First-principles data

rhombohedral NaRhSe<sub>2</sub> (R-3m, No. 166), (11-20) face, 9.4 Å film
functional: SCAN
remark: doubtful: it includes the strain energy of another functional's geometry
surface energy: 0.92 J/m2

SrAsP2 (P-1)
functional: DFT-r2SCAN
VRH shear modulus G: 27.75 GPa
isotropic Young's modulus in the Voigt–Reuss–Hill (VRH) scheme: 69.91 GPa
Poisson's ratio (Voigt–Reuss–Hill average): 0.259
v<sub>L</sub> (polycrystal): 4.662 km/s
polycrystalline shear wave velocity: 2.658 km/s
Debye characteristic temperature from elastic data: 306.1 K

monoclinic Hf<sub>8</sub>CN<sub>5</sub> (Cm, No. 8), neutral oxygen in an interstitial position (O<sub>i</sub>), 28-atom cell, from the pure elements
functional: DFT-PBEsol
formation energy E<sub>f</sub>: -5.03 eV

monoclinic Cs<sub>2</sub>PbSbH (P2<sub>1</sub>/m, No. 11), (010) face, 13.9 Å film
functional: PBEsol+D3(BJ)
ionization potential (IP): 2.23 eV

Pd2InGa (P4/mmm), (110) surface, 6.5 Å film
functional: DFT-r2SCAN
surface energy: 0.97 J/m2

monoclinic Li<sub>4</sub>Sr<sub>3</sub>Si<sub>2</sub>N<sub>6</sub> (C2/m, No. 12), neutral strontium vacancy (VSr) (16-fold site), 45-atom cell
functional: DFT-r2SCAN
mean outward NN displacement Δr around the defect: -0.046 Å
max. displacement of host atoms: 0.344 Å

Pt5S3Se6Te (P3m1)
functional: DFT (LDA)
D(E) averaged from about 0.4 eV below to about 0.4 eV above E<sub>F</sub>: 0.276 states/eV per atom

D024 ZrPd<sub>3</sub> (P6<sub>3</sub>/mmc, No. 194), (0001) face, 11.5 Å film
functional: PET-OMAD-S (machine-learned potential)
surface energy: 1.71 J/m2

rhombohedral FeCo<sub>3</sub>Ni<sub>3</sub> (R3m, No. 160), (11-20) face, 4.9 Å film
functional: DFT-PBEsol
mean NN distance: 2.356 Å
film thickness (nucleus to nucleus): 3.720 Å
minimum interatomic distance: 2.341 Å

triclinic Ag<sub>4</sub>Ga<sub>4</sub>Se<sub>3</sub>S<sub>5</sub> (P1, No. 1)
functional: DFT-PBEsol
conduction-band effective mass: 0.11 m_0

Bi5SbS4Te5 (Cm)
functional: rVV10
calculated largest energy gap near the Fermi level: 0.468 eV
calculated energy of the lowest unoccupied state relative to the highest occupied state: 0.468 eV

PdNb2Se6 (C2/m)
functional: r2SCAN+D3(BJ)
unit-cell parameter a: 12.52 Å
lattice constant b: 3.382 Å
lattice constant c: 10.45 Å

trigonal Hf<sub>2</sub>ZrSnSe<sub>8</sub> (P3m1, No. 156), tin-site aluminum (AlSn), 1 in 4
functional: r2SCAN+D3(BJ)
substitutional energy: -0.39 eV

tetragonal SrIr<sub>2</sub>Si<sub>2</sub> (I4/mmm, No. 139), (100) face, 16.4 Å film
functional: HSE12
D(E) averaged from about 0.2 eV below to about 0.2 eV above E<sub>F</sub>: 0.307 states/eV per atom

cubic V<sub>4</sub>Co<sub>4</sub>SiGe<sub>3</sub> (P-43m, No. 215)
functional: WC
remark: doubtful: it includes the strain energy of another functional's geometry
formation energy referenced to the F-43m phases of VCoSi and VCoGe: 0.434 meV per atom

Y5Bi4S (I4/m), (001) surface, 12.3 Å film
functional: DFT-r2SCAN
mean NN distance: 2.972 Å
film thickness (nucleus to nucleus): 9.816 Å
minimum interatomic distance: 2.788 Å

monoclinic Ga<sub>6</sub>PSb<sub>5</sub> (C2, No. 5)
functional: DFT-PBEsol
mean atomic volume: 26.9 Å3/atom

tetragonal ScSi<sub>2</sub>TaO<sub>8</sub> (I-4, No. 82), neutral tantalum antisite on the silicon site (TaSi) (site 1 of 2), 24-atom cell
functional: M05-2X
calculated largest energy gap near the Fermi level: 4.946 eV
calculated energy of the lowest unoccupied state relative to the highest occupied state: 0.000 eV
total spin moment m<sub>s</sub> of the cell: 1 μ_B
highest spin magnetic moment among all atomic sites: 0.385 μ_B

orthorhombic Cd<sub>2</sub>ZnSeTe<sub>2</sub> (Cmc2<sub>1</sub>, No. 36)
functional: sX-LDA
calculated E<sub>g</sub>: 1.40 eV

tetragonal Hf<sub>4</sub>O<sub>5</sub> (I4/m, No. 87)
functional: DFT (LDA)
remark: doubtful: it includes the strain energy of another functional's geometry
E<sub>form</sub>: -3.05 eV per atom

monoclinic Rb<sub>2</sub>TiBr<sub>4</sub>I<sub>2</sub> (C2/m, No. 12)
functional: PET-OMAD-S (machine-learned potential)
E<sub>form</sub>: -1.49 eV per atom

rhombohedral Cd<sub>4</sub>ZnSe<sub>2</sub>Te<sub>3</sub> (R3m, No. 160)
functional: DFT-PBEsol
lowest zone-centre optic mode frequency (negative when imaginary): 21.11 1/cm

hexagonal BaPd<sub>5</sub> (P6/mmm, No. 191), barium-site strontium (SrBa), 1 in 6
functional: DFT-r2SCAN
D(E) averaged from about 0.4 eV below to about 0.4 eV above E<sub>F</sub>: 0.826 states/eV per atom

tetragonal VPd<sub>5</sub>Cu<sub>4</sub> (P4/mmm, No. 123)
functional: DFT-r2SCAN
mean atomic volume: 13.5 Å3/atom